{"compound": "triclinic Hg2PbTe4Zn", "space_group": "#1", "method": "MACE-MPA-0 (machine-learned potential)", "highest zone-center phonon frequency of the computed cell [1/cm]": 166.6, "ΔE relative to the Pmm2 configuration [meV/atom]": 2.810}
{"compound": "rhombohedral antimony", "method": "PBEsol", "highest zone-center phonon frequency of the computed cell [1/cm]": 141.5}